{"compound": "Ag₂CuAl₂ (11-20) surface", "space_group": "R3m", "system": "8.6 Å film", "method": "HISS", "vacuum work function [eV]": 4.07}
{"compound": "IrInO4", "space_group": "P21/c", "system": "(001) surface, 7.8 Å film", "method": "r2SCAN", "remark": "doubtful: the smearing may have much effect on the result", "vacuum work function [eV]": 5.75}
{"compound": "CrAl₃", "system": "thin (0001)-oriented layer, about 9 Å thick", "method": "HSE12s", "remark": "doubtful", "vacuum work function [eV]": 4.23}
{"compound": "PdNb₂S₃Se₃", "space_group": "Cm", "system": "freestanding sheet, 1 layer", "method": "rev-vdW-DF2", "remark": "doubtful", "vacuum work function [eV]": 5.41}
{"compound": "Ti4Mo3", "space_group": "C2/m", "system": "(110) surface, 8.0 Å film", "method": "HSE06", "vacuum work function [eV]": 3.45}
{"compound": "Sr₃Al₂Ge₂ (010) surface", "space_group": "Immm", "system": "12.0 Å film", "method": "HSE06", "vacuum work function [eV]": 3.35}
{"compound": "Ta₂NbAl₂ (101) surface", "space_group": "P4/mbm", "system": "12.4 Å film", "method": "TM", "vacuum work function [eV]": 3.94}
{"compound": "Fe₃As (0001) surface", "space_group": "P6₃/mmc", "system": "4.2 Å film", "method": "HSE03", "vacuum work function [eV]": 4.38}